First-principles data

We ran r2SCAN molecular dynamics on one impact of a neutral 5 eV H atom on Si0.5Ge0.5(100)-2×1 passivated with one chlorine atom per dimer atom (incident along the normal, on a line that passes 0.53 Å from Cl 2.0 Å above the top and 1.22 Å from Ge at the top, slab at 0 K, depths below the host's highest atom, negative above it) (remark: one trajectory, not a mean) and found that its ΔE_pot(t = 11.4 fs) is 0.17 eV, its ΔE_pot(t = 13.5 fs) is 0.11 eV, its ΔE_pot(t = 17.7 fs) is 0.25 eV, its ΔE_pot(t = 19.8 fs) is 0.19 eV, its ΔE_pot(t = 21.9 fs) is 0.07 eV and its ΔE_pot(t = 26.1 fs) is -0.01 eV. We ran r2SCAN molecular dynamics on the recoil ejection of Ge from the surface of clean (110) face of rutile GeO2 (kick along the outward normal to the Ge atom, which has 5 Ge-O bonds to the surface and lies 1.48 Å below the highest atom, 1.07 nm² cell at 0 K, one trajectory after a recoil of 15.68 eV) and found that its ΔE_pot(t = 8.43 fs) is 1.76 eV, its ΔE_pot(t = 17.68 fs) is 3.64 eV, its ΔE_pot(t = 25.95 fs) is 4.73 eV, its ΔE_pot(t = 36.53 fs) is 5.90 eV, its ΔE_pot(t = 48.42 fs) is 7.96 eV and its ΔE_pot(t = 60.22 fs) is 10.10 eV.